Calculated properties

* the gas-phase dissociative electron attachment e⁻ + CrOBr → CrO⁻ + Br: r²SCAN-D4//ωB97X-D3(BJ) (remark: not checked against measurements; a ground state's spin is unsure) minimum energy thermochemically required for the reaction at 0 K 2.54 eV
* dissociative ionization of gas-phase SeOCl<sub>2</sub> by electron impact to give SeCl<sub>2</sub>⁺ + O + 2e⁻: ωB97M-V//ωB97X-D3(BJ) (remark: not checked against measurements) minimum energy thermochemically required for the reaction at 0 K 12.78 eV
* gas-phase dissociative ionization e⁻ + Ru(allyl)2 → Ru(allyl) + allyl⁺ + 2 e⁻: PBE0-D3(BJ)//ωB97X-D3(BJ) (remark: not checked against measurements; a ground state's spin is unsure) minimum energy thermochemically required for the reaction at 0 K 11.25 eV
* gas-phase dissociative electron attachment e⁻ + SnMe3Br → SnMe3 + Br⁻: r²SCAN-D4//ωB97X-D3(BJ) (remark: not checked against measurements) minimum energy thermochemically required for the reaction at 0 K 0.36 eV
* gas-phase ion-pair formation e⁻ + WO(NMe2) → WO⁺ + NMe2⁻ + e⁻: ωB97M-V//ωB97X-D3(BJ) (remark: not checked against measurements) minimum energy thermochemically required for the reaction at 0 K 11.03 eV
* gas-phase dissociative ionization e⁻ + c-C3F6O → C3F5O (SMILES FC(F)(F)[C]1OC1(F)F) + F⁺ + 2 e⁻, parent molecule: hexafluoropropylene oxide: r²SCAN-D4//ωB97X-D3(BJ) minimum energy thermochemically required for the reaction at 0 K 22.45 eV
* gas-phase ion-pair formation e⁻ + GaH2(OEt) → GaH2⁻ + OEt⁺ (rearranged) + e⁻: r²SCAN-D4//ωB97X-D3(BJ) (remark: not checked against measurements) minimum energy thermochemically required for the reaction at 0 K 9.12 eV
* dissociative ionization of gas-phase VF<sub>4</sub> by electron impact to give VF<sub>3</sub>⁺ + F + 2e⁻: B2GP-PLYP-D3(BJ)//ωB97X-D3(BJ) (remark: not checked against measurements; a structure keeps a stray imaginary mode) minimum energy thermochemically required for the reaction at 0 K 14.66 eV
* gas-phase dissociative ionization e⁻ + GaMe2(OH) → GaMe(OH) + CH3⁺ + 2 e⁻: PBE0-D3(BJ)//ωB97X-D3(BJ) (remark: not checked against measurements) minimum energy thermochemically required for the reaction at 0 K 13.06 eV
* Au⁺ + N<sub>2</sub> + 2e⁻ product channel in the electron ionization of gas-phase Au(N<sub>2</sub>): ωB97M-V//ωB97X-D3(BJ) (remark: not checked against measurements) minimum energy thermochemically required for the reaction at 0 K 8.93 eV
* gas-phase dissociative ionization e⁻ + MgCl(OSiMe3) → Mg(OSiMe3)⁺ (rearranged) + Cl + 2 e⁻: PBE0-D3(BJ)//ωB97X-D3(BJ) (remark: not checked against measurements) minimum energy thermochemically required for the reaction at 0 K 11.72 eV
* polar dissociation of an isolated NiBr(NH<sub>2</sub>) molecule to NiBr⁺ and NH<sub>2</sub>⁻ by electron impact: CCSD(T)//ωB97X-D3(BJ) (remark: not checked against measurements; a ground state's spin is unsure) minimum energy thermochemically required for the reaction at 0 K 11.47 eV